Computed values

Q: What does r²SCAN give for Zr3Co2Si7 (P2/m)?
A: The optical reflectivity R at 450 nm is 52 %, the optical reflectivity R at 550 nm is 55 %, the optical reflectivity R at 633 nm is 59 % and the optical reflectivity R at 650 nm is 60 %.

Q: What does r²SCAN give for Mo₈P₅ (Pm, no. 6)?
A: The optical reflectivity R at 450 nm is 54 %, the optical reflectivity R at 550 nm is 52 %, the optical reflectivity R at 633 nm is 55 % and the optical reflectivity R at 650 nm is 55 %.